Calculated properties

Q: What does PBEsol with a finer k-mesh on r2SCAN+rVV10 geometries give for a shorted capacitor of polar (Pca21) Hf0.5Zr0.5O2 (001) between W(111) electrodes (8 cation planes thick, ordered alloy, bcc W strained to fit the film, abrupt single-domain model, polarization counted from cubic fluorite) (remark: the same calculation in r2SCAN+rVV10 missed its lab check; the electrode is strained by up to 6.7%; includes any change in the interface's bonding)?
A: The change in the electron barrier on polarization switching (pointing away from the electrode minus toward it) is -0.88 eV.

Q: What does G0W0@ωB97X-D3(BJ)//ωB97X-D3(BJ) give for gaseous Mn(OAc)2 (name: bis(acetato)manganese) (remark: not checked against measurements)?
A: The binding energy of occupied level 13 (counted from the highest, with levels of like energy grouped) is 14.6 eV, the binding energy of occupied level 14 (counted from the highest, with levels of like energy grouped) is 16.1 eV, the binding energy of occupied level 15 (counted from the highest, with levels of like energy grouped) is 16.3 eV, the binding energy of occupied level 16 (counted from the highest, with levels of like energy grouped) is 16.6 eV, the binding energy of occupied level 17 (counted from the highest, with levels of like energy grouped) is 18.5 eV and the binding energy of occupied level 18 (counted from the highest, with levels of like energy grouped) is 24.3 eV.

Q: What does PBEsol on r2SCAN geometries give for vacancy-mediated bismuth diffusion in Al2Pt in Fm-3m, no. 225 (occupying the Al lattice site, associated with a missing Al atom) (remark: not checked against measurements)?
A: The solute-vacancy binding energy (positive if they attract) is 0.50 eV.

Q: What does ωB97M-V/SMD//B3LYP-D4 give for acid hydrolysis of the In–Sb bond in the InSb cluster model In(OH)2(H2O)-SbH2 by aqueous H3O⁺ (1 M etchant, +3 explicit H2O, hydrolytic cleavage) (remark: this method missed its lab check; includes the metal's uptake of water; the metal may hold too few waters)?
A: The Gibbs energy of the reactant complex relative to the separated reactants (25 °C) is -43.3 kJ/mol, the Gibbs energy of the intermediate relative to the separated reactants (with the bond whole and no new group other than water on the metal, 25 °C) is 29.9 kJ/mol, the Gibbs energy of the second transition state relative to the separated reactants (In-Sb breaks, 25 °C) is 40.9 kJ/mol and the Gibbs energy of the product complex relative to the separated reactants (25 °C) is 15.7 kJ/mol.

Task: estimate the rev-vdW-DF2 result for iodine atom on ruthenium (0001) at a Me-amd precoverage of 3.1 per nm² (1.59 nm² cell, Me-amd: N,N'-dimethylacetamidinate).
Answer: shortest bond from adsorbate I to surface Ru 2.72 Å

Q: What does dielectric-dependent range-separated hybrid r2SCAN give for an intralayer Mo interstitial in free-standing monolayer MoSi2N4 (remark: the same atoms are lower as another defect; a charge is only barely stable; such values missed their lab check)?
A: The transition level above valence band (0/-1) is 2.80 eV, the transition level below conduction band (0/-1) is 0.05 eV and the transition level relative to the vacuum level (0/-1) is -3.22 eV.

Task: estimate the r2SCAN ΔSCF on r2SCAN+rVV10 geometries result for a C atom (bonded to 3 H and N; one of 8 alike) of intact adsorbed Hf(NMe2)4 on (10-10) face of beta-Si3N4 bearing 4.5 NH2 and 4.5 NH species per square nanometre (adsorption density 0.76 nm⁻²) (remark: its lab check passed, but had no case like this).
Answer: core-level C 1s binding energy (from the vacuum level of the adsorbate-free surface, calibrated to one measured line) 288.98 eV

Q: What does transition-state theory on rev-vdW-DF2//r2SCAN+rVV10 give for the etch step CF3I(g) → CF3 (on 1 O) + I (on 2 Hf), with the surface's O-Hf and Hf-O formed, and O-Hf and Hf-O parted (CF3I breaking its C-I bond) on bare m-HfO2(001) surface (surface unit cell of 1.06 nm²) (remark: not checked against measurements; the surface is metastable, as it has a lower form)?
A: The log10 of the rate of crossing the barrier in s⁻¹ (from the gas at 1 Torr, per free site, 25 °C) is -16.6, the log10 of the rate of crossing the barrier in s⁻¹ (from the gas at 1 Torr, per free site, 250 °C) is -9.1, the log10 of the rate of crossing the barrier in s⁻¹ (from the gas at 1 Torr, per free site, 600 °C) is -4.9, the log10 of the rate constant of crossing the barrier in s⁻¹ (from the adsorbed state, 25 °C) is -14.0, the log10 of the rate constant of crossing the barrier in s⁻¹ (from the adsorbed state, 250 °C) is -2.7 and the log10 of the rate constant of crossing the barrier in s⁻¹ (from the adsorbed state, 600 °C) is 3.3.

Q: What does RPBE//rev-vdW-DF2 give for the reaction RhCl3* → RhCl2* + Cl* on Rh(111) precovered with 5.0 C2H5 per nm² (1.01 nm² cell) (remark: no saddle, and the path may rise further)?
A: The energy of the proposed path's top relative to the gas-phase reactant is -1.13 eV.

Task: estimate the DFT-PBEsol result for polar o-ZrO2 co-doped with cation-site Y (3.12%) and anion-site H (1.56%) (no applied stress, one quasirandom Zr31YO63H supercell, single-domain homogeneous reversal, Pbcm-mediated, O crossing from one side of the cation planes to the other) (remark: the same calculation in r2SCAN+rVV10 missed its lab check; real films switch at far lower fields).
Answer: intrinsic coercive field from the path's steepest slope (forward) 14.2 MV/cm and intrinsic coercive field from the path's steepest slope (backward) 14.2 MV/cm

Task: estimate the DFT-HSE06 result for the lanthanum-hydrogen pair (La_Zr–H_i) in ZrSiO4 in I4_1/amd, no. 141 (charge +1, spin 1/2, about C1 symmetry, nucleus: La with 8 O at 2.29 to 2.58 Å, part of the defect, 2.58 Å from the atom with the most spin) (remark: this charge is never the stable one; the isotropic part lacks core polarization).
Answer: isotropic ¹³⁹La hyperfine coupling a -7.56 MHz and axial ¹³⁹La hyperfine coupling b (A∥ = a + 2b) 20.5 MHz

Task: estimate the DFT-r2SCAN result for an O vacancy with added NH near the interface of amorphous La2O3 on amorphous SiO2 (1.8 Å into the amorphous La2O3 from interface 1) (remark: one site in one model; a metastable level in HSE06; the glass itself may hold the carrier; the passivant doesn't stay bonded at the defect; includes a wider rearrangement of the stack; an unsure charge correction; the same calculation in HSE06 missed its lab check).
Answer: transition level above valence band of amorphous La2O3 (+5/+4) 0.95 eV

Q: What does DFT-r2SCAN give for an O atom (bonded to 2 In and 1 Ga; 3.27 Å from the defect) at interstitial H (charge -1; as a hydroxyl; nearest metals Ga at 2.6 Å, Ga at 2.7 Å, In at 2.9 Å, Ga at 3.0 Å and Ga at 3.4 Å) in a-InGaZnO4 (remark: not checked against measurements; a learned potential made the glass; metals trap two of the electrons, and in HSE06 such forms are almost never as stable as charge +1; includes a lasting rearrangement of the glass; without the cell's charged background, about 0.2 eV higher per unit of positive charge; with the core hole its sign may differ)?
A: The initial-state O 1s binding-energy shift (relative to its element's mean in the defect-free film) is -0.40 eV and the initial-state O 1s binding-energy shift (relative to the same atom without the defect) is 0.09 eV.

Task: estimate the PW6B95-D3(BJ)//ωB97X-D3(BJ) result for the gas-phase protolysis MnCp2 + HCOOH → Mn(HCOO)Cp + CpH (remark: the same calculation in ωB97M-V missed its lab check on transition metals' reaction enthalpies; a ground state's spin is unsure).
Answer: reaction enthalpy at 298 K -28.4 kJ/mol

Task: estimate the r2SCAN+rVV10 on rescaled rev-vdW-DF2 geometries result for a single Sc-for-W substitution in the uppermost atomic plane of W(100) (remark: the same calculation in rev-vdW-DF2 missed its lab check on pure metals).
Answer: substitution energy (Sc taken from solid Sc, W returned to solid W) -2.18 eV and segregation energy (from the like site 4.6 Å deep, negative if this site is favored) -2.99 eV

Task: estimate the ωB97M-V//ωB97X-D3(BJ) result for an intermediate of the gas-phase reaction Si(OCH3)3(CH2CH2CH3) + cyclo[NHSiH2NHSiH2] → Si(OCH3)2(CH2CH2CH3)(NHSiH2NHSiH2OCH3) (singlet, with both the old and the new bonds; second reactant: a molecular model of a silazane ring of two Si; surface modeled: silicon nitride) (remark: not checked against measurements; a structure keeps a stray imaginary mode).
Answer: enthalpy at 298 K relative to the separated reactants 10.2 kJ/mol